r²SCAN with HSE06 band edges run on α-aluminum oxide, point defect W_Al, in the growth that favours it most, with chemical potentials relative to the elements of 0 eV for W and -3.49 eV for Al (remark: an unsure finite-size correction; not checked against measurements) finished: E_form at the VBM (q = +3) = -6.61 eV
BEEF-vdW on rev-vdW-DF2 geometries run on (111) face of bare aluminum, ordered monolayer of the thiol C7H8S (R-SH → RS* + ½ H2, R = benzyl), 4.15 molecules per nm², 2 per cell (remark: not checked against measurements; a thicker slab binds a little more weakly) finished: grafting energy per molecule from the vapour onto the ungrafted surface (favourable when negative) = -1.31 eV
r²SCAN+rVV10 run on (101) face of α-cristobalite (SiO₂) bearing 4.9 single silanols (≡Si–OH) per square nanometre, reaction Al-O-H* + AlMe3 → Al-O-AlMe2* + CH4 (next cycle's ligand exchange; following O-H* + AlMe3 → O-AlMe2* + CH4 and then O-AlMe2* + H2O → O-AlMe(OH)* + CH4 and then O-AlMe(OH)* + H2O → O-Al(OH)2* + CH4; the grafted Al is bonded to one O and one OH of the surface), 1.63 nm² cell (remark: the reference surface relaxed to a lower form; the starting fragment isn't quite the equation's) finished: position of the slab's highest filled level on the vacuum scale following the reaction and release of any volatile product = -6.58 eV, slab LUMO energy relative to vacuum after the reaction step (any gaseous product removed) = -1.12 eV, change in slab dipole per cell along the outward normal from before to after the step, once any volatile product has left = 0.41 e Å
HSE run on ferroelectric orthorhombic hafnia, (V_O + Zr_Hf) complex, charge -1, spin 1/2, on the O site with 4 Hf at a mean 2.18 Å, about C1 symmetry, nucleus: Zr with 6 O at 2.10 to 2.42 Å, part of the defect and with the most spin (remark: the electron may be partly the host's own) finished: atomic spin population (Voronoi partitioning) = 0.383 electrons, s-projected spin magnetization within the atom's PAW sphere = 0.026 electrons, atomic d spin population ρd (PAW sphere) = 0.247 electrons, f-electron spin density integrated over the atomic PAW sphere = 0.001 electrons
transition-state theory on RPBE with PBEsol's prefactor run on a single Al adatom on Pt(111) under 3% of biaxial tension (remark: not checked against measurements; the prefactor is assumed, and may be tenfold off) finished: Γex per path for adatom exchange with a surface atom at 25 °C = 8.2e+06 s⁻¹, Γex per path for adatom exchange with a surface atom at 100 °C = 1.2e+08 s⁻¹, Γex per path for adatom exchange with a surface atom at 250 °C = 2.6e+09 s⁻¹, Γex per path for adatom exchange with a surface atom at 400 °C = 1.4e+10 s⁻¹
r²SCAN+rVV10 on rescaled r²SCAN geometries run on TiSi2 [Cmcm], S trapped at a vacancy of Ti, S next to 8 Si (remark: not checked against measurements) finished: ZPE-uncorrected E_bind(S_i–vacancy) with attraction taken as positive = 3.13 eV, zero-point-corrected vacancy binding energy E_bind of interstitial S (ZPE from r2SCAN, positive when binding is favorable) = 3.15 eV
PBEsol on HSE06 geometries run on β-Si3N4 [P63/m], Ag on Si's site, charge +1, spin 2, about Cs symmetry, nucleus: N with 2 Si at 1.69 to 1.71 Å and 1 Ag at 2.02 Å, 3.35 Å from the atom with the most spin, mean of 2 alike (remark: the ground state is unsure) finished: ¹⁴N Fermi contact hyperfine constant = 3.85 MHz, ¹⁴N anisotropic hyperfine constant b (A∥ = a + 2b) = 2.43 MHz, ¹⁴N quadrupole coupling constant e²qQ/h = 1.00 MHz, atomic spin population (Voronoi partitioning) = 0.432 electrons
HSE06 ΔSCF run on Si₄O₅N₂ on (001) silicon, O atom (bonded to 2 Si at 1.64 to 1.65 Å with an angle of 153°; 2.5 Å from the defect's centre; 4.4 Å into the amorphous Si4O5N2 from the other interface) at a Si dangling bond (backed by two N and one O) with added OH (charge 0; 4.2 Å into the amorphous Si4O5N2 from the interface) in a stack (remark: atoms' shifts narrowly missed their lab check; one small model of the interface) finished: defect-induced shift in the O 1s binding energy of the same atom = 0.21 eV
HSE run on diamond cubic silicon [Fd3̄m], (Mnᵢ + Au_Si) complex, charge +1, spin 3/2, about C3v symmetry, nucleus: Mn with 9 Si at 2.51 to 2.77 Å and 1 Au at 2.57 Å, part of the defect and with the most spin (remark: transition-metal guests' couplings missed their lab check; may be spin-contaminated; sensitive to the k-mesh; the orbital term is left out, and may be large) finished: isotropic hyperfine constant a of ⁵⁵Mn = -79.4 MHz, A_aniso(⁵⁵Mn) (A∥ = A_iso + 2A_aniso) = -1.34 MHz
ωB97M-V/SMD//B3LYP-D4 run on Si-O hydrolysis of SiF₃-OAl(OH)₂(H₂O)(aq) by H2O (Al silicate cluster), 3 further explicit waters, in pure water, associative path (remark: this method missed its lab check; includes the metal's uptake of water; the metal may hold too few waters; forms with a further bridge, which can be much lower, were left out) finished: Gibbs free energy of association of the separated reactants into the reactant complex at 25 °C = -14.9 kJ mol⁻¹, Gibbs free energy of the first transition state (Si-O bond formation and H transfer) relative to the separated reactants at 25 °C = 14.4 kJ mol⁻¹, Gibbs energy change from the separated reactants to the first intermediate (adduct) at 25 °C = -13.4 kJ mol⁻¹, Gibbs free energy of the second transition state (H transfer) relative to the separated reactants at 25 °C = 14.8 kJ mol⁻¹, ΔG(separated reactants → adduct Int2) at 25 °C = 7.2 kJ mol⁻¹, TS3 free energy vs. free reactants (Si-O bond rupture, 25 °C) = 26.7 kJ mol⁻¹
LAK on r²SCAN geometries run on indium zinc oxide (amorphous, 5 In per 1 Zn), O atom (bonded to 4 In at 2.05 to 2.30 Å), defect-free, quenched sample 3 (remark: such values missed their lab check; a learned potential made the glass) finished: ¹⁷O C_Q = 2.04 MHz
PBE0-D3(BJ)/SMD//B3LYP-D4 run on rupture of the Ge–O linkage of Ge(OH)₃-OH by HF acting together with H₃O⁺ in water, 3 further explicit waters, etchant at 1 mol/L, its parts already together, associative path (remark: this method missed its lab check; the change with temperature is unreliable) finished: log10 k (Eyring, per bond, k in s⁻¹, 80 °C, 1 M preassociated etchant) = 5.9
ωB97X-D3(BJ) run on reaction of IrCl(CO)₃ with SiH₂Cl₂ to form Ir(SiHCl₂)(CO)₃ and HCl in the gas phase finished: Ir-Si bond length in the first product (bond formed by the reaction) = 2.41 Å, MBO of the newly formed Ir–Si bond in product 1 = 0.74, Hirshfeld charge q(Ir) in the first product = -0.10 e, new H–Cl bond length in the second product = 1.28 Å, Mayer bond index for the H-Cl bond formed in the second product = 0.99
r²SCAN on HSE06 geometries run on cubic yttria [Ia3̄], (F_O + Ca_Y) complex, charge +1, spin 1/2, on the Y site with 6 O at a mean 2.28 Å, about C1 symmetry, nucleus: Ca with 5 O at 2.28 to 2.48 Å and 1 F at 2.43 Å, part of the defect, 2.48 Å from the atom with the most spin finished: calcium-43 NQCC = -4.64 MHz, atomic spin population (Voronoi partitioning) = -0.002 electrons
optB88-vdW//rev-vdW-DF2 run on reaction Si3H8* → SiH3SiH2* + SiH3* on Si-terminated tetragonal MoSi2(112) precovered with 3.6 (Cp) per nm², 1.65 nm² cell (remark: not checked against measurements; the layer rearranges into a higher form than its reference, and a lower one may exist; the search may have missed a lower arrangement of the layer) finished: ΔE of reaction with adsorbates at infinite separation = 0.25 eV
RPBE//r²SCAN+rVV10 run on initially bare Si0.5Ge0.5(100), with buckled dimers (p(2×2)), after adsorbing 4.9 Cl per nm², 1.23 nm² cell (remark: one random arrangement of the alloy; r2SCAN+rVV10 missed its lab check on level shifts) finished: vacuum-level shift ΔE_vac from the unmodified surface, with the slab-interior potential as reference = 0.88 eV
r²SCAN with semicore states run on amorphous In-Ga-Zn oxide (In:Ga:Zn = 1:1:2), Ga atom (bonded to 4 O at 1.80 to 1.96 Å), defect-free, quenched sample 7 (remark: such values missed their lab check; a learned potential made the glass) finished: gallium-71 quadrupolar coupling C_Q = 23.9 MHz
ωB97M-V/SMD//B3LYP-D4 run on second transition state of water-phase Si-N scission in the silicon nitride model Si(OH)₃-NHSiH₃ by F⁻, 6 further explicit waters, etchant at 1 mol/L, associative path; at this point: H transfer finished: bond order (Wiberg) of the Si–N linkage to the departing fragment = 0.50, IAO atomic charge at the Si centre = 1.88 e, net atomic charge of the leaving N from IAO population analysis = -1.06 e
rev-vdW-DF2 run on clean (110) surface of tungsten, band of the Si-C stretch of CH3 bonded to Si (one mode per cell) at the reacting site after the step SiMe3(NMe2) → SiMe3* + NMe2*, 1.1 nm² cell (remark: such values missed their lab check in r2SCAN+rVV10; the product may have lower forms) finished: harmonic frequency = 636 1/cm
r²SCAN ΔSCF on r²SCAN+rVV10 geometries run on bare Cu(111), C atom (bonded to 2 C, and to 3 Cu of the surface; one of 2 alike) of intact adsorbed 3-hexyne, coverage 0.67 per nm² (remark: not checked against measurements) finished: core-level C 1s binding-energy shift (relative to C bonded to 2 C in gaseous hexyne, after adding the adsorbate-free surface's work function) = -1.31 eV, initial-state part of the C 1s shift (relative to C bonded to 2 C in gaseous hexyne, after adding the adsorbate-free surface's work function) = 2.29 eV, final-state (screening) part of the C 1s shift (relative to C bonded to 2 C in gaseous hexyne, after adding the adsorbate-free surface's work function) = -3.60 eV
rev-vdW-DF2 run on atomic H adsorbed on Al-terminated γ-TiAl(110) precovered with 11.0 Cl per nm², 1.37 nm² cell (remark: the surface itself rearranges; the layer rearranges into a lower form than its reference; the layer has a lower arrangement that the search missed; may include a further rebuilding of the surface; the layer is metastable) finished: net Bader charge of the adsorbate = -0.73 e, ΔΦ (after minus before adsorption) = 0.00 eV, highest harmonic wavenumber of the adsorbate = 1290 1/cm
r²SCAN run on amorphous In-Ga-Zn oxide (In:Ga:Zn = 2:1:3), Zn atom (with a share of the trapped electrons; neighbours O at 1.93, 2.00 and 2.01 Å; nearest metal In at 2.52 Å; 1.86 Å from the defect) at an O vacancy (charge 0; the missing O was bonded to 3 In and 1 Zn; nearest metals In at 1.7 Å, Zn at 1.9 Å, In at 2.5 Å, In at 2.6 Å and In at 3.2 Å) (remark: not checked against measurements; a learned potential made the glass; includes a lasting rearrangement of the glass; with the core hole its sign may differ) finished: initial-state contribution to the Zn 1s binding energy shift from the average over Zn atoms in the defect-free film = 0.78 eV, ΔEB(Zn 1s, initial state) with respect to the same site in the defect-free cell = 0.63 eV
r²SCAN run on molybdenum monocarbide (MoC) [P6̄m2], vacancy-assisted Y migration, on Mo's site, paired with a vacancy of Mo (remark: this method missed its lab check) finished: extrinsic diffusion activation energy (fixed vacancy concentration) = 2.21 eV
harmonic transition-state theory on r²SCAN+rVV10//rev-vdW-DF2 run on surface decomposition of CH₃NCH₂* to CH₂NCH₂* + H* on the Al termination of Ni₂Al₃(101̄1) (remark: the same calculation in rev-vdW-DF2 missed its lab check on barriers) finished: log10 of the forward rate coefficient in s⁻¹ at 200 °C = 5.9, log10 of the forward rate coefficient in s⁻¹ at 300 °C = 7.1, log10 of the forward rate coefficient in s⁻¹ at 400 °C = 8.0, log10 of the backward rate constant in site⁻¹ s⁻¹ at 300 °C and unit coverages = 8.3, log10 of the probability of reaction per surface impingement from the gas at 300 °C = 0.0